Calculated properties

crystal	space group	system	theory	net magnetization [μB per atom]
ZrCoSb	#216	with the lattice vectors of TiCoSb	revTPSS	0.00
AlNi	#166	with the lattice vectors of AlCu	DFT (PBE)	0.00